{"compound": "interstitial H near the interface of pseudomorphic Si0.5Ge0.5 on Si(001)", "system": "4.1 Å from interface 1 into the Si, q = +1: bonded to 2 Si, q = -1: bonded to 1 Si", "method": "TASK", "remark": "one site in one model; a metastable level in HSE06; the same calculation in HSE06 missed its lab check", "+1/0 trap level above the Si0.5Ge0.5 valence band edge [eV]": 0.25, "0/-1 trap level above the Si0.5Ge0.5 valence band edge [eV]": 0.09}
{"compound": "amorphous InGaZnO_x (In/Ga/Zn molar ratio 5/1/3)", "system": "Ga atom (bonded to 4 O; 3.20 Å from the defect) at an O vacancy (charge 0; the missing O was bonded to 2 In and 2 Zn; nearest metals Zn at 1.7 Å, Zn at 1.8 Å, In at 2.4 Å, In at 2.7 Å and Zn at 2.7 Å)", "method": "HSE06 on r²SCAN geometries", "remark": "such values missed their lab check; a learned potential made the glass", "C_Q (e²qQ/h) of ⁷¹Ga [MHz]": 13.0}